First-principles data

V5Ir in Cmmm / r2SCAN-L / ΔHf: -0.32 eV per atom
rhombohedral Mg2Zn3STe4 in R3m, rhombohedral / rev-vdW-DF2 (remark: doubtful: it includes the strain energy of another functional's geometry) / ΔHf: -0.68 eV per atom
cubic CoMn in Pm-3m, cubic / MS-B86bl / ΔHf: -0.16 eV per atom
tetragonal Y2Sc2CAs2 in I4/mmm, tetragonal / r2SCAN / ΔHf: -1.25 eV per atom